Simulation summary

Compound, Symmetry, Method, r2SCAN coherence fraction κ_C/(κ_P + κ_C) at 300 K [%], κ_L anisotropy (max/min) at 300 K from the r²SCAN phonon BTE, Minimum principal component of κ_ph(300 K) from the BTE at the r²SCAN level [W/(m·K)], Mean relative phonon linewidth at 300 K (r2SCAN) [%], Directionally averaged lattice thermal conductivity κ_L at 300 K from the r2SCAN phonon BTE [W/(m·K)]
Mo9AgTl2NaSe11, "P-1, triclinic", Boltzmann equation in r2SCAN, 58, 1.29, 0.28, 4.1, 0.32
tetragonal diarsenic pentoxide, -, Boltzmann equation in r2SCAN, 9.00, 2.84, 3.05, 2.0, 4.92
BiLaO4, "C2/c, monoclinic", Boltzmann equation in r2SCAN, 7.00, 1.47, 3.72, 2.4, 4.38
germanium ditelluride, "Fdd2, orthorhombic", Boltzmann equation in r2SCAN, 51, 2.01, 0.13, 6.5, 0.21